DFT results

compound & space group & system & method & computed VBM–CBM gap [eV] \\
\hline
ordered CdS$_{0.75}$Se$_{0.25}$ & Pmn2$_1$ & (110) face, d$_{slab}$ = 10.9 Å & HSE & 2.51 \\
SrMgGe & Pnma & (100) surface, 11.6 Å film & HISS & 0.00 \\
Na$_2$PdH$_6$ & Fm$\bar{3}$m & (111) face, d$_{slab}$ = 4.2 Å & GGA-PBEsol & 3.48 \\
Al2In2AsSb3 & C2 & - & HSE12 & 1.32 \\